DFT results

Au4In7Pd in P-43m / SevenNet-0 (machine-learned potential) / highest phonon frequency at q = 0 for the cell used in the calculation: 132.2 1/cm